First-principles data

formula, symmetry, functional, formation energy [eV per atom]
Mg₂Zn₂Ta₂O₉, P3̄c1, HSE06 hybrid DFT, -2.56
Ba₄Sn₃O₁₀, I4/mmm, r2SCAN meta-GGA, -2.53